Calculated properties

When Cd2Hg2SeSTe2 [Pm] is calculated with CAM-B3LYP (remark: doubtful: it includes the strain energy of another functional's geometry), the enthalpy of mixing ΔH_mix from the Pm end members CdHgSeTe and CdHgSTe is 4.845 meV/atom.